Computed values

DFT-r2SCAN gives KTh2PaAs4 (potassium thorium protactinium arsenide) (R-3m, #166) a volume of 29.2 Å³ per atom.
r2SCAN+rVV10 gives LiY2Ru intermetallic (Amm2, #38) a volume of 21.7 Å³ per atom.